{"compound": "third intermediate in the aqueous cleavage of the Ta-N bond of TaO(OH)2-NHTaO(OH)2 (a cluster model of the oxidised surface of a nitride of Ta) by HO2⁻ (keeping its O-O bond)", "system": "3 further explicit waters, etchant at 1 mol/L, a path on which the metal first binds the new group; at this point: with the bond whole and a new group other than water on the metal", "method": "B3LYP-D4/C-PCM", "Ta-N bond distance (bond to the leaving group) [angstrom]": 2.260}